Formula, System, Functional, Remark, Ir 4f7/2 core-level binding energy relative to EF (calibrated against one experimental peak) [eV], Ir 4f7/2 CLS relative to the substrate component [eV]
bare (111)-oriented iridium surface, "surface Ir atom (bonded to H and 9 Ir, and to Si of the adsorbate; 0.2 Å above the adsorbate-free surface's top heavy atom) beside reacted SiH2I2 (split into SiH (on Ir), H (on Ir) and 2 × I (on Ir)), coverage 0.98 per nm²", PBEsol ΔSCF on r²SCAN+rVV10 geometries, "its lab check passed, but had no case like this; other products may be lower", 60.72, -0.08